Calculated properties

crystal & space group & measured & theory & remark & result \\
\hline
TaVMo2 & Cmmm & - & GGA-PBEsol & without LO-TO splitting & maximum zone-center phonon frequency (no LO-TO splitting) 273 1/cm \\
NaCaBi & F-43m & - & GGA-PBEsol & doubtful & static ε_r 11.6 \\
YGaN2 & P2/m & - & GGA-PBEsol & - & formation energy -0.87 eV atom⁻¹ \\
BaZnCdO3 & Imm2 & - & GGA-PBEsol & - & ω_max(Γ) of the simulation cell 542.8 1/cm; mixing energy relative to BaZn2O3 and BaCd2O3 in the Immm structure 22.33 meV atom⁻¹ \\
RbGeAs & P3m1 & - & PET-OMat-S (machine-learned potential) & without LO-TO splitting & maximum zone-center phonon frequency (no LO-TO splitting) 233 1/cm \\
PtPdCu6 & P4/mmm & - & GGA-PBEsol & - & C33 230.1 GPa; C44 88.28 GPa; Hill-averaged Poisson ratio 0.357; polycrystalline longitudinal sound velocity 4.805 km s⁻¹; polycrystalline shear wave velocity 2.268 km s⁻¹; θ_D from elastic constants 329.4 K \\
YAl2GaN4 & Pm & - & SevenNet-0 (machine-learned potential) & - & min. optical phonon freq. at Γ (imag. as negative) 120.1 1/cm \\
Au2Cu & I4/mmm & - & GGA-PBEsol & - & average volume per atom 15.2 Å³ per atom \\
B3 BeTe & - & band gap = 2.8 eV & HSE & - & theoretical electronic band gap 2.70 eV \\
In4Co & I4/mmm & - & GGA-PBEsol & - & min. optical phonon freq. at Γ (imag. as negative) 15.71 1/cm \\
Ca2SeF2 & P-3m1 & - & r²SCAN & - & ω_max(Γ) of the simulation cell 318.6 1/cm \\
YScAg2 & Fm-3m & - & vdW-DF3-opt2 & without LO-TO splitting & maximum zone-center phonon frequency (no LO-TO splitting) 178 1/cm \\